Simulation summary

Task: estimate the MACE-MPA-0+D3(BJ) (machine-learned potential) result for trigonal InGaP₂ (P3m1) ((0001) biaxial strain, ε = -4.5%).
Answer: energy relative to the unstrained structure 46.97 meV atom⁻¹ and direction-averaged in-plane stress σ_ip (positive for tension) -7.522 GPa